According to r2SCAN, a neutral Zn vacancy defect (site 4 of 6) in Mg3Zn8Ga in Cm (36 atoms/cell) has an average outward breathing displacement of the defect's nearest neighbours of -0.134 Å and a largest host-atom relaxation distance of 0.286 Å.
At the HSE06 level, the (110) face of M-type yttrium tantalate (14.2-Å-thick slab) shows an ionization potential (IP) of 6.25 eV.
According to PET-MAD-S 1.6 (machine-learned potential), In2Ga5P3Sb4 in R3m has a formation enthalpy of -0.29 eV per atom.
At the HISS level, ZrAgPdSn in F-43m shows a calculated band gap Eg of 0.00 eV.
At the r2SCAN level, the (100) face of Zr4Ag3 in I4/mmm (6.7-Å-thick slab) shows a vacuum work function of 3.39 eV.
According to PBEsol, the (010) surface of MgZnSe2 in Pmc21 (14.2 Å film) has a calculated minimum direct band gap of 2.070 eV.
At the BEEF-vdW level, the (100) face of MnAu3 in I4/mmm (8.0-Å-thick slab) shows a spin polarisation of the electronic states near the Fermi level of -31.14 % and a maximum spin magnetic moment on a single atom of 4.156 μ_B.
At the r²SCANh level, Hf3ZrS7Se in Pm shows a calculated largest gap near EF of 1.650 eV and a calculated energy of the lowest unoccupied state relative to the highest occupied state of 1.650 eV.
At the HSE06 level, RhCo5Ni2 in Pmmn (remark: doubtful: the cells may be in different spin or electronic states, so their differences needn't come from the stated change) shows a net magnetic moment μ of 1.49 Bohr magnetons per atom.
At the LDA level, the (11-20) face of ordered In0.8Ga0.2As0.6Sb0.4 in R3m (4.4-Å-thick slab) shows an ionization potential (IP) of 5.16 eV.
At the r2SCAN level, the (101) face of ZrW4Mo5 in P4/mmm (12.4-Å-thick slab) shows a vacuum work function of 3.98 eV.
According to r2SCAN, a neutral O vacancy defect (site 2 of 8) in ordered Hf0.5Ti0.5SiO4 in Cm (36 atoms/cell) (remark: doubtful: the result may have an error that comes from the set-up or the analysis) has an average outward breathing displacement of the defect's nearest neighbours of 0.093 Å.